DFT results

At the RPBE level, tetragonal Ti4HfN4(001) surface (space group I4/m) (remark: on (001), C next to Hf and Ti, O to Ti) shows a RPBE energy barrier for CO dissociation from the molecularly adsorbed state of 0.76 eV, a DFT-RPBE transition state energy for dissociative chemisorption of CO of -1.57 eV and a final-state energy EFS for CO dissociation (adjacent fragments, RPBE) of -2.66 eV.
At the DFT (r2SCAN) level, monoclinic Ti2ScN2 (space group C2/m) shows a B0 of 180 GPa.
According to DFT (r2SCAN), the (3-2-12) surface of La3Pd4 (space group R-3) has a surface formation energy of 0.98 J/m^2.
At the DFT (PBEsol) level, tetragonal dizirconium silicide(211) surface (space group I4/mcm) shows a surface formation energy of 2.17 J/m^2.
At the DFT (r2SCAN) level, interstitial N in LuBiO2 (space group R-3m) shows an Eb of one added N atom of -1.20 eV, a volume occupied by a single inserted N atom of 2.7 Å³ and a net cell magnetic moment change ΔM for one added N atom of 0.00 μ_B.
According to DFT (r2SCAN), monoclinic Zr8N5 (space group C2/m) has a B0 of 193 GPa.
At the DFT (r2SCAN) level, monoclinic SrSb2 (space group C2/m) shows a shear modulus of 12 GPa and a Young's modulus (Y) of 33 GPa.
According to r²SCAN+rVV10, tetragonal ZrNdSb (space group I4/mmm) has a B0 of 81 GPa.
According to the study of a defect (r²SCAN, against HSE06's band edges), Zn_i in rhombohedral BiLaO3 (space group R3c) has a defect formation energy at mid-gap under the most favorable growth conditions of 2.47 eV and an interstitial formation energy at mid-gap (elemental reference) of 1.52 eV.
According to DFT (r2SCAN), monoclinic BiCa2K3O6(10-1) surface (space group C2/m) has a surface formation energy of 0.59 J/m^2.
According to r²SCAN+U, cubic Co16CdGe7O32 (space group P-43m) has a computed bandgap energy of 0.00 eV.
At the DFT (r2SCAN) level, orthorhombic CdLi2GeO4 (space group Pmn2_1) shows a density of 4.68 g cm⁻³, a decomposition energy (negative if stable) of -18 meV per atom and a cohesive energy of 4.35 eV atom⁻¹.
At the DFT (r2SCAN) level, Ti3Co2In3 (space group P-62m) shows a density of 7.55 g cm⁻³, a decomposition energy (negative if stable) of 46 meV per atom, a cohesive energy of 4.10 eV atom⁻¹ and a DOS at the Fermi level of 0.50 per eV per atom.
According to DFT (r2SCAN), orthorhombic In4La (space group Imma) has a density of 7.43 g cm⁻³, a decomposition energy (negative if stable) of 1 meV per atom, a cohesive energy of 3.18 eV atom⁻¹ and a DOS at the Fermi level of 0.42 per eV per atom.
According to RPBE, hexagonal Sn3AgPd5(0001) surface (space group P6_3/mcm) has a surface formation energy of 0.71 J/m^2.
According to r²SCAN+rVV10, cubic Ge3P4 (space group P-43m) has a shear modulus of 50 GPa and a Young's modulus (Y) of 119 GPa.